DFT results

- orthorhombic RuPN in Pmn2_1: DFT (LDA) (remark: doubtful: it includes the strain energy of another functional's geometry) excess enthalpy over a mechanical mixture of Pnnm RuN2 and Pnnm RuP2 -16.40 meV per atom